Calculated properties

r2SCAN+rVV10 predicts that N2H4 adsorbed on the clean MgO(100) surface (intact molecule, surface coverage 0.71 nm^-2) has an adsorption energy (negative if bound) of -0.93 eV. DFT-r2SCAN predicts that indium phosphide (InP) in F-43m (uniaxial tension along [100] superimposed on a constant hydrostatic pressure of 4 GPa, other stress components relaxed, stress and strain relative to the hydrostatic state) (remark: past the first instability in r2SCAN) has a true tensile stress (at 27.5% tensile strain) of 21.6 GPa, a true tensile stress (at 30% tensile strain) of 22.5 GPa, a true tensile stress (at 32.5% tensile strain) of 23.0 GPa, a true tensile stress (at 35% tensile strain) of 22.7 GPa and a true tensile stress (at 37.5% tensile strain) of 21.2 GPa. rev-vdW-DF2//PBE0-D3(BJ) predicts that the gas-phase reaction Al(CH3CH(CH3)O)(C2H5)2 → Al(CH3CH(CH3)O)(C2H5)(CH2) + CH3 (remark: not checked against measurements) has a reaction enthalpy at 298 K of 341.5 kJ/mol. DD-r2SCAN gives a nearest-neighbor N_As–H_i pair in zinc-blende gallium arsenide (lowest-energy configuration for each charge state) a transition level above valence band (+1/0) of 0.91 eV, a pressure coefficient of the transition level's height above the valence band (+1/0) of -15 meV/GPa and a pressure coefficient of the transition level's depth below the conduction band (+1/0) of 128 meV/GPa. RPBE + dilute-defect thermodynamics gives the point defect Hf_Si in hafnium monosilicide (HfSi) in Pnma (remark: not checked against measurements) an effective (Arrhenius) formation energy at 300 °C (stoichiometric crystal) of 4.87 eV, an effective (Arrhenius) formation energy at 300 °C (0.2 at.% excess Hf) of 0.87 eV and an effective (Arrhenius) formation energy at 300 °C (0.2 at.% excess Si) of 7.76 eV. rev-vdW-DF2 gives the reaction Rh(CH2CHCHCH2)(Cp)* → Rh(CH2CHCHCH2)* + (Cp)* on Rh(111) (remark: this method puts whole depositions too far uphill) a reaction energy (each species adsorbed separately) of -0.59 eV. r2SCAN (VASP) predicts that Y_Al at the ISF on the (111) plane in aluminum phosphide (AlP) in F-43m (charge state 0) has a Bader charge of Y (on the site nearest the fault plane) of 1.8 e, a shortest Y-P distance (on the site nearest the fault plane) of 2.647 Å, a displacement of Y off its site (on the site nearest the fault plane) of 0.14 Å, a Bader charge of Y (far from the fault) of 1.8 e, a shortest Y-P distance (far from the fault) of 2.644 Å and a displacement of Y off its site (far from the fault) of 0.02 Å. ωB97X-D3(BJ) predicts that the gas-phase insertion TS for Si(CH3)4 + SiH2 → CH3SiH2Si(CH3)2CH3 (via the spin-singlet route) has a magnitude of the imaginary frequency of 348 cm-1 and a total Hirshfeld charge on the first reactant's atoms of 0.10 e. rev-vdW-DF2//r2SCAN+rVV10 predicts that the reaction O-H* + Hf(OtBu)4 → O-Hf(OtBu)3* + tBuOH (Hf(OtBu)4 = tetrakis(tert-butoxo)hafnium) on amorphous TiO2 with 4.1×10¹⁴ OH/cm² (surface cell area 1.46 nm²) (remark: not checked against measurements; one patch of a glass that a learned potential made; the path is probably at a poor site) has a reaction energy (from the separated reactants to the adsorbed products) of -1.69 eV, a reaction energy (from the separated reactants to the separated products) of -0.96 eV, a reaction energy (from the separated reactants to the separated products, with the surface annealed) of -1.06 eV and a desorption energy of the gaseous product of 0.73 eV. DFT (LDA) predicts that Si-substituted Pca2₁ ZrO2, 6.25% of cation sites (relaxed lattice parameters and positions (zero stress), one Zr30Si2O64 SQS, no configurational averaging) has a mean static permittivity (at fixed strain) of 26.4, a static permittivity along the long axis a (at fixed strain) of 19.8, a static permittivity along b (at fixed strain) of 28.4 and a static permittivity along the polar axis c (at fixed strain) of 31.1. ωB97M-V//PBE0-D3(BJ) predicts that the gas-phase reaction RuCpEt(CO)2 + H2O → RuCp(OH)(CO)2 + C2H6 (remark: not checked against measurements; the barrier from the reactants' complex may be much higher) has an activation enthalpy at 298 K (one step, from separated reactants) of 219.0 kJ/mol, a Gibbs energy of activation at 298 K and 1 bar (one step, from separated reactants) of 263 kJ/mol, a Gibbs energy of activation at 500 K and 1 bar (one step, from separated reactants) of 294 kJ/mol and a Gibbs energy of activation at 700 K and 1 bar (one step, from separated reactants) of 324 kJ/mol. transition-state theory on ωB97M(2)//PBE0-D3(BJ) gives the gas-phase reaction P(NEt2)3 → P(NHEt)(NEt2)2 + C2H4 (remark: not checked against measurements) a log10 of the high-pressure rate constant in s⁻¹ (200 °C) of -18.6, a log10 of the high-pressure rate constant in s⁻¹ (300 °C) of -13.0 and a log10 of the high-pressure rate constant in s⁻¹ (400 °C) of -9.0.